We ran GW (G₀W₀@r2SCAN) on B2InN4Sc in #156 and found that its photon energy at which the absorption coefficient reaches 10 μm⁻¹ is 3.896 eV, its 589 nm reflectivity is 20.44 %, its real part of the complex refractive index at 589 nm is 2.650, its extinction coefficient at 589 nm is 0.004, its real part of the complex refractive index at 193 nm is 2.569 and its extinction coefficient at 193 nm is 1.128.